Ta2Nb5Pd2 (space group P-1) / r2SCAN / G-modulus 53.9 GPa / Young's modulus (Y) 148 GPa / Poisson's ratio 0.37 / mass density 11.1 g/cm3 / K 188 GPa / universal elastic anisotropy (AU) 0.24
Ba₅Ho₈Zn₄O₂₁ (space group I4/m) / r2SCAN / G-modulus 64.0 GPa / Young's modulus (Y) 166 GPa / Poisson's ratio 0.30 / mass density 8.12 g/cm3 / K 136 GPa / universal elastic anisotropy (AU) 0.60
C₁₂H₂₀N₁₂Na₂NiO₁₈ (space group P1̄) / r²SCAN+rVV10 / G-modulus 13.5 GPa / Young's modulus (Y) 35.8 GPa / Poisson's ratio 0.33 / mass density 2.07 g/cm3 / K 27.8 GPa / universal elastic anisotropy (AU) 7.7
Ir2Ga3 (space group P-3m1) / r2SCAN / G-modulus 57.1 GPa / Young's modulus (Y) 156 GPa / Poisson's ratio 0.36 / mass density 12.5 g/cm3 / K 187 GPa / universal elastic anisotropy (AU) 0.58
ScNb₂Ru₃ (space group P4/mmm) / r2SCAN / G-modulus 80.1 GPa / Young's modulus (Y) 213 GPa / Poisson's ratio 0.33 / mass density 9.27 g/cm3 / K 208 GPa / universal elastic anisotropy (AU) 0.01
Y₉Al₃N₂ (space group P3̄m1) / r2SCAN / G-modulus 48.7 GPa / Young's modulus (Y) 119 GPa / Poisson's ratio 0.22 / mass density 4.57 g/cm3 / K 70.9 GPa / universal elastic anisotropy (AU) 0.11
Mg₂AgGa (space group P4/mmm) / r2SCAN / G-modulus 21.7 GPa / Young's modulus (Y) 58.2 GPa / Poisson's ratio 0.34 / mass density 5.14 g/cm3 / K 62.1 GPa / universal elastic anisotropy (AU) 5.0
MgRh₃O₆ (space group P2/m) / r2SCAN / G-modulus 74.7 GPa / Young's modulus (Y) 201 GPa / Poisson's ratio 0.34 / mass density 6.54 g/cm3 / K 209 GPa / universal elastic anisotropy (AU) 0.74